Simulation summary

We ran DFT (r2SCAN) on Nb4Co2N (space group Fd-3m) and found that its Fermi-level DOS projected onto Nb 4d orbitals (per eV per Nb atom) is 0.47, its Fermi-level DOS projected onto Co 3d orbitals (per eV per Co atom) is 0.89 and its Fermi-level DOS projected onto N 2p orbitals (per eV per N atom) is 0.043.
When FeRh₂Ir₉ (space group P4/mmm, No. 123) is calculated with DFT (r2SCAN), the Fermi-level DOS projected onto Fe 3d orbitals (per eV per Fe atom) is 0.46, the Fermi-level DOS projected onto Rh 4d orbitals (per eV per Rh atom) is 0.88 and the Fermi-level DOS projected onto Ir 5d orbitals (per eV per Ir atom) is 0.86.
We ran DFT (r2SCAN) on NiIn3 (space group Pnma) and found that its Fermi-level DOS projected onto Ni 3d orbitals (per eV per Ni atom) is 0.40, its Fermi-level DOS projected onto In 5s orbitals (per eV per In atom) is 0.087 and its Fermi-level DOS projected onto In 5p orbitals (per eV per In atom) is 0.21.
When CaLa₂Pd (space group Pnma, No. 62) is calculated with DFT (r2SCAN), the Fermi-level DOS projected onto Ca 3d orbitals (per eV per Ca atom) is 0.34, the Fermi-level DOS projected onto La 5d orbitals (per eV per La atom) is 0.92, the Fermi-level DOS projected onto La 4f orbitals (per eV per La atom) is 0.070 and the Fermi-level DOS projected onto Pd 4d orbitals (per eV per Pd atom) is 0.090.